DFT results

| compound | symmetry | system | method | remark | result |
|---|---|---|---|---|---|
| CdBe7S5Se3 | P3m1 | +1.5% biaxial strain parallel to (0001) | SevenNet-0 (machine-learned potential) | - | energy relative to the unstrained cell 3.161 meV/atom; mean in-plane stress, positive in tension 1.969 GPa |
| InAlP2 | P3m1 | +1.5% biaxial strain parallel to (0001) | DFT-PBEsol | - | energy relative to the unstrained cell 4.966 meV/atom; mean in-plane stress, positive in tension 2.301 GPa |
| Mg3Cu2In | P4/mmm | +1.5% biaxial strain parallel to (001) | DFT-PBEsol | doubtful: the k-mesh, or the interpolation on it, may be too coarse | energy relative to the unstrained cell 1.626 meV/atom; mean in-plane stress, positive in tension -0.018 GPa |
| Zn2SnSiAs4 | I-42m | -1.6% biaxial strain in the (001) plane | DFT (r2SCAN) | - | energy relative to the unstrained cell 4.229 meV/atom; mean in-plane stress, positive in tension -1.865 GPa |
| Na2InGaH4 | Amm2 | uniaxial strain ∥ [001]: +2.4%, transverse dimensions constant | DFT (r2SCAN) | - | energy relative to the unstrained cell 1.203 meV/atom; uniaxial stress, positive in tension 0.982 GPa |
| Sr2SiF8 | C2/m | uniaxially strained by +1% along [001] | r²SCAN+D4 | - | energy relative to the unstrained cell 0.507 meV/atom; uniaxial stress, positive in tension 1.157 GPa |
| BeMgZn2S4 | P-42m | -0.5% biaxial strain parallel to (100) | AM05 | - | energy relative to the unstrained cell 0.387 meV/atom; mean in-plane stress, positive in tension -0.475 GPa |
| CaNb2O6 | C2/m | +0.5% biaxial strain in the (001) plane | MACE-MPA-0 (machine-learned potential) | - | energy relative to the unstrained cell 0.440 meV/atom; mean in-plane stress, positive in tension 0.978 GPa |
| LaY2NC2 | P-3m1 | -2% biaxial strain parallel to (0001) | PET-OMAD-S (machine-learned potential) | - | energy relative to the unstrained cell 9.507 meV/atom; mean in-plane stress, positive in tension -4.556 GPa |
| In2Ga3P2As3 | Imm2 | +1% biaxial strain parallel to (001) | optB88-vdW | - | energy relative to the unstrained cell 1.411 meV/atom; mean in-plane stress, positive in tension 0.869 GPa |
| bcc niobium | - | -1% biaxial strain parallel to (001) | EAM (force field) | - | energy relative to the unstrained cell 2.693 meV/atom; mean in-plane stress, positive in tension -2.445 GPa |
| CdHg4SeTe4 | R3m | +3% biaxial strain parallel to (11-20) | HSE12s | - | energy relative to the unstrained cell 13.64 meV/atom; mean in-plane stress, positive in tension 2.128 GPa |